Formula; Symmetry; Functional; Average volume per atom [Å^3/atom]
CaLaIrCu intermetallic; No. 38; HSE06; 23.8